a regular near-interface Si-O bond for (100)-oriented orthorhombic HfO2 on amorphous SiO2 (0.6 Å into the amorphous SiO2 from interface 1, total charge 0, reaction: among the atoms of Si-O + H2O, a step that breaks Hf-O, Hf-O and O-H and forms Hf-O and O-H) was studied in r2SCAN + transition-state theory with a kT/h prefactor (remark: one path at one site in one model; a more direct path may be much lower; not checked against measurements), where its common logarithm of the forward rate coefficient in s⁻¹, with zero-point correction, at 125 °C equals -9.6, its common logarithm of the forward rate coefficient in s⁻¹, with zero-point correction, at 400 °C equals -0.2, its log10 of the backward rate constant in s⁻¹, including ZPE correction, at 125 °C equals 9.1 and its log10 of the backward rate constant in s⁻¹, including ZPE correction, at 400 °C equals 10.9.